DFT results

Sc$_{4}$GeSe$_{3}$ in I4/mmm, No. 139 by DFT-PBEsol → DOS within ~0.4 eV of E$_{F}$ 0.415 states/eV per atom
LuYO$_{4}$, slab model of the (010) surface, about 7 Å thick (on the ordered crystal's own axes), with Sc for the outermost Lu by DFT-PBEsol → valence band maximum below the vacuum level 4.36 eV
La8AgSn2 in C2/m by PET-MAD-S 1.6 (machine-learned potential) (remark: doubtful: it relaxed to a cell whose proportions differ from the given one's by over 8%) → atomic volume 31.7 Å³ per atom
LuCu$_{2}$O$_{4}$ in I4$_{1}$/a, No. 88, Zn substitutional on Cu, 1 in 8 by PBEsol+DMFT → largest equal-time local magnetic moment of any d shell 0.874 μB